First-principles data

r2SCAN meta-GGA gives an In atom (neighbours O at 2.08, 2.09, 2.14, 2.22 and 2.23 Å; nearest metal Zn at 3.04 Å; 4.62 Å from the defect) at an O vacancy holding two H (charge +1; as H2; the missing O was bonded to 2 In and 2 Zn; nearest metals In at 2.1 Å, Zn at 2.3 Å, In at 2.6 Å, Zn at 3.0 Å and Ga at 3.4 Å) in amorphous In-Ga-Zn oxide (In:Ga:Zn = 1:1:2) (remark: a learned potential made the glass; it may ionize in a larger cell; this form is never the stable one in HSE06) a local s spin magnetization inside the PAW sphere of 0.004 electrons, an on-site p spin magnetisation within the PAW radius of 0.000 electrons and an atomic d spin population ρ_d within the PAW radius of 0.000 electrons.

LAK on r2SCAN geometries gives an O atom (neighbours Ga at 1.83 Å (which has 4 O), Ga at 1.83 Å (4 O), Zn at 2.07 Å (4 O); 2.55 Å from the defect) at an O vacancy (charge +1; the missing O was bonded to 2 Ga and 2 Zn; nearest metals Ga at 2.2 Å, Ga at 2.3 Å, Zn at 2.4 Å, Zn at 2.6 Å and Ga at 3.5 Å) in a-GaZnO (Ga:Zn = 2:1) (remark: a learned potential made the glass; this form is never the stable one in HSE06) a local s spin magnetization inside the PAW sphere of 0.004 electrons and an on-site p spin magnetisation within the PAW radius of 0.040 electrons.

LAK on r2SCAN geometries gives a Ga atom (neighbours O at 1.81, 1.86 and 1.87 Å; H at 1.62 Å; nearest metal Ga at 2.95 Å; 1.62 Å from the defect) at an O vacancy holding two H (charge +1; as two H on metals; the missing O was bonded to 3 Ga and 1 Zn; nearest metals Ga at 1.8 Å, Ga at 2.0 Å, Ga at 2.4 Å, Zn at 2.5 Å and Ga at 3.5 Å) in a-InGaZnO (In:Ga:Zn = 1:4:1) (remark: a learned potential made the glass; the structure isn't a minimum in HSE06; this form is never the stable one in HSE06) a local s spin magnetization inside the PAW sphere of 0.001 electrons, an on-site p spin magnetisation within the PAW radius of 0.003 electrons and an atomic d spin population ρ_d within the PAW radius of 0.001 electrons.

r2SCAN meta-GGA predicts that an O atom (neighbours Ga at 1.88 Å (which has 4 O), Ga at 1.92 Å (3 O), Ga at 1.96 Å (5 O); 2.39 Å from the defect) at an O vacancy (charge +1; the missing O was bonded to 1 In and 2 Ga; nearest metals Ga at 1.5 Å, Ga at 2.5 Å, In at 2.6 Å, In at 3.4 Å and Ga at 3.6 Å) in a-InGaO (In:Ga = 1:5) (remark: a learned potential made the glass; this form is never the stable one in HSE06) has a local s spin magnetization inside the PAW sphere of 0.009 electrons and an on-site p spin magnetisation within the PAW radius of 0.052 electrons.

LAK on r2SCAN geometries gives an In atom (neighbours O at 2.14, 2.16, 2.19, 2.30, 2.37 and 2.40 Å; nearest metal Zn at 3.27 Å; 4.62 Å from the defect) at an O vacancy (charge +1; the missing O was bonded to 2 In and 1 Zn; nearest metals In at 1.9 Å, In at 2.0 Å, Zn at 2.1 Å, Zn at 3.4 Å and Zn at 3.4 Å) in a-InZnO (In:Zn = 1:1) (remark: a learned potential made the glass; it may ionize in a larger cell; this form is never the stable one in HSE06) a local s spin magnetization inside the PAW sphere of 0.003 electrons, an on-site p spin magnetisation within the PAW radius of 0.000 electrons and an atomic d spin population ρ_d within the PAW radius of 0.000 electrons.

LAK on r2SCAN geometries predicts that a Ga atom (neighbours O at 1.82, 1.85, 1.86 and 1.92 Å; nearest metal Zn at 2.86 Å; 4.12 Å from the defect) at an O vacancy (charge +1; the missing O was bonded to 2 In and 1 Ga; nearest metals In at 1.7 Å, Ga at 1.9 Å, In at 2.3 Å, Ga at 3.7 Å and Ga at 3.7 Å) in amorphous InGaZnO4 (remark: a learned potential made the glass; this form is never the stable one in HSE06) has a local s spin magnetization inside the PAW sphere of 0.003 electrons, an on-site p spin magnetisation within the PAW radius of 0.004 electrons and an atomic d spin population ρ_d within the PAW radius of 0.001 electrons.

LAK on r2SCAN geometries gives an In atom (neighbours O at 2.02, 2.12, 2.25 and 2.43 Å; H at 1.80 Å; nearest metal In at 3.27 Å; 1.8 Å from the defect) at an O vacancy holding one H (charge 0; as H on metal; the missing O was bonded to 3 In and 1 Ga; nearest metals In at 2.1 Å, In at 2.4 Å, Ga at 2.6 Å, In at 3.0 Å and In at 3.0 Å) in a-InGaZnO (In:Ga:Zn = 4:1:1) (remark: a learned potential made the glass; this form is never the stable one in HSE06) a local s spin magnetization inside the PAW sphere of 0.004 electrons, an on-site p spin magnetisation within the PAW radius of 0.006 electrons and an atomic d spin population ρ_d within the PAW radius of 0.001 electrons.

r2SCAN meta-GGA predicts that a Zn atom (neighbours O at 1.93, 1.93 and 1.99 Å; nearest metal Zn at 2.53 Å; 2.21 Å from the defect) at an O vacancy (charge +1; the missing O was bonded to 5 Zn; nearest metals Zn at 2.2 Å, Zn at 2.2 Å, Zn at 2.3 Å, Zn at 2.4 Å and Zn at 2.7 Å) in a-GaZnO (Ga:Zn = 1:5) (remark: a learned potential made the glass; it may ionize in a larger cell; this form is never the stable one in HSE06) has a local s spin magnetization inside the PAW sphere of 0.028 electrons, an on-site p spin magnetisation within the PAW radius of 0.034 electrons and an atomic d spin population ρ_d within the PAW radius of 0.018 electrons.

LAK on r2SCAN geometries gives a Ga atom (neighbours O at 1.89, 1.95, 1.98, 2.03 and 2.05 Å; nearest metal Ga at 3.02 Å; 1.79 Å from the defect) at an O vacancy (charge +1; the missing O was bonded to 1 In and 3 Ga; nearest metals Ga at 1.8 Å, Ga at 1.8 Å, Ga at 2.3 Å, In at 2.8 Å and Ga at 3.1 Å) in amorphous In-Ga oxide (In:Ga = 1:2) (remark: a learned potential made the glass; this form is never the stable one in HSE06) a local s spin magnetization inside the PAW sphere of 0.016 electrons, an on-site p spin magnetisation within the PAW radius of 0.018 electrons and an atomic d spin population ρ_d within the PAW radius of 0.009 electrons.

HSE06 on r2SCAN geometries predicts that an O atom (neighbours Ga at 1.85 Å (which has 3 O), In at 2.17 Å (6 O), In at 2.22 Å (6 O); 3.18 Å from the defect) at an O vacancy (charge +1; the missing O was bonded to 2 In, 1 Ga and 1 Zn; nearest metals Ga at 1.8 Å, In at 2.2 Å, In at 2.6 Å, Zn at 2.7 Å and Ga at 3.7 Å) in a-InGaZnO (In:Ga:Zn = 3:1:2) (remark: a learned potential made the glass; it may ionize in a larger cell; this form is never the stable one in HSE06) has a local s spin magnetization inside the PAW sphere of 0.006 electrons and an on-site p spin magnetisation within the PAW radius of 0.049 electrons.

LAK on r2SCAN geometries gives an H atom (neighbours Zn at 1.72 Å (which has 4 O), Zn at 2.02 Å (4 O), Zn at 2.02 Å (4 O); nearest O at 2.13 and 2.39 Å) with the most spin in its sphere at interstitial H (charge 0; as H on metal; nearest metals Zn at 1.7 Å, Zn at 2.0 Å, Zn at 2.0 Å, Zn at 2.7 Å and Zn at 3.1 Å) in a-InZnO (In:Zn = 1:3) (remark: a learned potential made the glass; the structure isn't a minimum in HSE06; this form is never the stable one in HSE06) a local s spin magnetization inside the PAW sphere of 0.182 electrons.

LAK on r2SCAN geometries predicts that a Zn atom (neighbours O at 1.98, 2.03, 2.03 and 2.09 Å; H at 1.85 Å; nearest metal Zn at 2.98 Å; 1.85 Å from the defect) at interstitial H (charge 0; as H on metal; nearest metals Zn at 1.9 Å, Zn at 2.8 Å, Zn at 3.0 Å, In at 3.0 Å and In at 3.1 Å) in a-InZnO (In:Zn = 5:1) (remark: a learned potential made the glass; this form is never the stable one in HSE06) has a local s spin magnetization inside the PAW sphere of -0.010 electrons, an on-site p spin magnetisation within the PAW radius of 0.001 electrons and an atomic d spin population ρ_d within the PAW radius of 0.045 electrons.

LAK on r2SCAN geometries predicts that a Ga atom (neighbours O at 1.83, 1.87 and 1.89 Å; nearest metal Ga at 2.63 Å; 1.85 Å from the defect) with the most spin in its sphere at an O vacancy holding one H (charge 0; as H on metal; the missing O was bonded to 3 Ga; nearest metals Ga at 1.7 Å, Ga at 1.9 Å, Ga at 2.1 Å, Ga at 3.4 Å and Ga at 3.5 Å) in amorphous Ga-Zn oxide (Ga:Zn = 5:1) (remark: a learned potential made the glass; it may ionize in a larger cell; this form is never the stable one in HSE06) has a local s spin magnetization inside the PAW sphere of 0.085 electrons, an on-site p spin magnetisation within the PAW radius of 0.070 electrons and an atomic d spin population ρ_d within the PAW radius of 0.010 electrons.

LAK on r2SCAN geometries gives a Ga atom (neighbours O at 1.77, 1.87, 1.89 and 1.93 Å; nearest metal Ga at 2.79 Å; 2.26 Å from the defect) at an O vacancy (charge +1; the missing O was bonded to 2 Ga and 1 Zn; nearest metals Zn at 1.9 Å, Ga at 2.1 Å, Ga at 2.3 Å, Ga at 3.2 Å and Zn at 3.2 Å) in a-GaZnO (Ga:Zn = 1:1) (remark: a learned potential made the glass; it may ionize in a larger cell; this form is never the stable one in HSE06) a local s spin magnetization inside the PAW sphere of 0.003 electrons, an on-site p spin magnetisation within the PAW radius of -0.001 electrons and an atomic d spin population ρ_d within the PAW radius of 0.003 electrons.

LAK on r2SCAN geometries gives a Zn atom (neighbours O at 1.90, 1.91 and 2.06 Å; nearest metal Zn at 2.86 Å; 1.9 Å from the defect) at an O vacancy (charge +1; the missing O was bonded to 1 In and 2 Zn; nearest metals Zn at 1.9 Å, In at 2.0 Å, Zn at 2.9 Å, Zn at 3.3 Å and Zn at 3.4 Å) in amorphous In-Zn oxide (In:Zn = 1:2) (remark: a learned potential made the glass; it may ionize in a larger cell; this form is never the stable one in HSE06) a local s spin magnetization inside the PAW sphere of 0.022 electrons, an on-site p spin magnetisation within the PAW radius of 0.030 electrons and an atomic d spin population ρ_d within the PAW radius of 0.015 electrons.

r2SCAN meta-GGA predicts that an In atom (neighbours O at 2.05, 2.14, 2.39 and 2.49 Å; nearest metal Ga at 3.24 Å; 2.65 Å from the defect) with the most spin in its sphere at an O vacancy holding one H (charge 0; as H on metal; the missing O was bonded to 2 In and 1 Ga; nearest metals Ga at 1.8 Å, In at 2.3 Å, In at 2.6 Å, In at 3.7 Å and In at 3.7 Å) in a-InGaO (In:Ga = 1:1) (remark: a learned potential made the glass; it may ionize in a larger cell; this form is never the stable one in HSE06) has a local s spin magnetization inside the PAW sphere of 0.225 electrons, an on-site p spin magnetisation within the PAW radius of 0.062 electrons and an atomic d spin population ρ_d within the PAW radius of -0.002 electrons.

LAK on r2SCAN geometries predicts that a Ga atom (neighbours O at 1.78, 1.80, 1.91 and 1.93 Å; nearest metal Ga at 2.95 Å; 4.72 Å from the defect) at an O vacancy (charge +1; the missing O was bonded to 1 In and 2 Ga; nearest metals Ga at 1.7 Å, In at 2.1 Å, Ga at 2.6 Å, Ga at 2.6 Å and Ga at 3.4 Å) in amorphous In-Ga-Zn oxide (In:Ga:Zn = 2:3:1) (remark: a learned potential made the glass; this form is never the stable one in HSE06) has a local s spin magnetization inside the PAW sphere of 0.004 electrons, an on-site p spin magnetisation within the PAW radius of 0.004 electrons and an atomic d spin population ρ_d within the PAW radius of 0.001 electrons.

r2SCAN meta-GGA gives a Zn atom (neighbours O at 1.93, 1.97 and 2.02 Å; H at 2.25 Å; nearest metal Zn at 2.89 Å; 2.18 Å from the defect) at an O vacancy holding one H (charge 0; as H on metal; the missing O was bonded to 1 Ga and 3 Zn; nearest metals Ga at 1.8 Å, Zn at 2.1 Å, Zn at 2.2 Å, Zn at 3.0 Å and Ga at 3.3 Å) in a-GaZnO (Ga:Zn = 1:2) (remark: a learned potential made the glass; this form is never the stable one in HSE06) a local s spin magnetization inside the PAW sphere of 0.018 electrons, an on-site p spin magnetisation within the PAW radius of 0.014 electrons and an atomic d spin population ρ_d within the PAW radius of 0.015 electrons.

HSE06 on r2SCAN geometries gives an O atom (neighbours Zn at 2.05 Å (which has 4 O), In at 2.08 Å (5 O), In at 2.20 Å (5 O), In at 2.36 Å (6 O); 2.45 Å from the defect) at interstitial H (charge 0; as H on metal; nearest metals Zn at 1.7 Å, In at 2.1 Å, Zn at 2.6 Å, In at 2.8 Å and In at 3.0 Å) in amorphous In-Ga-Zn oxide (In:Ga:Zn = 2:1:1) (remark: a learned potential made the glass; the structure isn't a minimum in HSE06; this form is never the stable one in HSE06) a local s spin magnetization inside the PAW sphere of 0.005 electrons and an on-site p spin magnetisation within the PAW radius of 0.153 electrons.

LAK on r2SCAN geometries gives a Ga atom (neighbours O at 1.89, 1.90, 1.91, 1.95 and 1.99 Å; nearest metal Ga at 2.85 Å; 4.05 Å from the defect) at an O vacancy (charge +1; the missing O was bonded to 3 Ga; nearest metals Ga at 1.7 Å, Ga at 1.7 Å, Ga at 2.5 Å, Ga at 3.1 Å and Ga at 3.1 Å) in amorphous form of Ga2O3 (remark: a learned potential made the glass; this form is never the stable one in HSE06) a local s spin magnetization inside the PAW sphere of 0.003 electrons, an on-site p spin magnetisation within the PAW radius of 0.002 electrons and an atomic d spin population ρ_d within the PAW radius of 0.001 electrons.

r2SCAN meta-GGA predicts that a Zn atom (neighbours O at 1.94, 1.97, 2.01 and 2.05 Å; nearest metal In at 2.96 Å; 4.78 Å from the defect) at an O vacancy holding two H (charge +1; as H2; the missing O was bonded to 1 In, 1 Ga and 1 Zn; nearest metals Ga at 2.0 Å, Zn at 2.0 Å, In at 2.9 Å, Ga at 3.1 Å and Ga at 3.2 Å) in a-InGaZnO (In:Ga:Zn = 1:2:1) (remark: a learned potential made the glass; this form is never the stable one in HSE06) has a local s spin magnetization inside the PAW sphere of 0.003 electrons, an on-site p spin magnetisation within the PAW radius of 0.002 electrons and an atomic d spin population ρ_d within the PAW radius of 0.001 electrons.

LAK on r2SCAN geometries gives a Zn atom (neighbours O at 1.93, 1.98 and 2.03 Å; H at 1.73 Å; nearest metal Zn at 3.04 Å; 1.73 Å from the defect) at an O vacancy holding one H (charge 0; as H on metal; the missing O was bonded to 1 Ga and 3 Zn; nearest metals Ga at 1.8 Å, Zn at 1.9 Å, Zn at 2.4 Å, Zn at 2.7 Å and Ga at 2.9 Å) in a-InGaZnO (In:Ga:Zn = 1:3:6) (remark: a learned potential made the glass; it may ionize in a larger cell; this form is never the stable one in HSE06) a local s spin magnetization inside the PAW sphere of 0.019 electrons, an on-site p spin magnetisation within the PAW radius of 0.019 electrons and an atomic d spin population ρ_d within the PAW radius of 0.004 electrons.

LAK on r2SCAN geometries gives an O atom (neighbours Ga at 1.92 Å (which has 4 O), Zn at 2.00 Å (4 O), In at 2.17 Å (4 O), Zn at 2.19 Å (4 O); 3.05 Å from the defect) at an O vacancy (charge +1; the missing O was bonded to 2 In and 1 Ga; nearest metals In at 1.6 Å, In at 2.3 Å, Ga at 2.8 Å, Zn at 3.3 Å and Ga at 3.4 Å) in a-InGaZnO (In:Ga:Zn = 1:3:2) (remark: a learned potential made the glass; this form is never the stable one in HSE06) a local s spin magnetization inside the PAW sphere of 0.004 electrons and an on-site p spin magnetisation within the PAW radius of 0.033 electrons.

LAK on r2SCAN geometries predicts that an In atom (neighbours O at 2.13, 2.15, 2.16, 2.23, 2.30 and 2.35 Å; nearest metal Zn at 3.01 Å; 4.98 Å from the defect) at an O vacancy (charge +1; the missing O was bonded to 2 In and 2 Zn; nearest metals In at 1.7 Å, In at 2.1 Å, Zn at 2.4 Å, Zn at 2.7 Å and Zn at 2.9 Å) in a-InGaZnO (In:Ga:Zn = 5:1:6) (remark: a learned potential made the glass; it may ionize in a larger cell; this form is never the stable one in HSE06) has a local s spin magnetization inside the PAW sphere of 0.002 electrons, an on-site p spin magnetisation within the PAW radius of 0.001 electrons and an atomic d spin population ρ_d within the PAW radius of 0.001 electrons.

HSE06 on r2SCAN geometries predicts that an O atom (neighbours Ga at 1.87 Å (which has 3 O), Zn at 2.06 Å (4 O), In at 2.17 Å (5 O), Zn at 2.24 Å (4 O); 3.23 Å from the defect) at an O vacancy (charge +1; the missing O was bonded to 2 Ga and 1 Zn; nearest metals Ga at 1.6 Å, Zn at 2.2 Å, Ga at 2.7 Å, Zn at 2.9 Å and Ga at 3.4 Å) in a-InGaZnO (In:Ga:Zn = 2:1:2) (remark: a learned potential made the glass; this form is never the stable one in HSE06) has a local s spin magnetization inside the PAW sphere of 0.004 electrons and an on-site p spin magnetisation within the PAW radius of 0.048 electrons.